First-principles data

rev-vdW-DF2 predicts that the band of the O-H stretch of hydrogen-bonded OH bonded to Si (one mode per cell) at the reacting site before the step O-H* + O-HfI3* → (O)2HfI2* + HI (earlier: HfI4 binds at O-H and loses I as HI) on amorphous SiO₂ surface with 4.1 OH groups per nm² (lateral cell size 1.5 nm²) (remark: not checked against measurements; one small patch, and a learned potential made the glass) has an out-of-plane IR intensity per cell of 28 km/mol.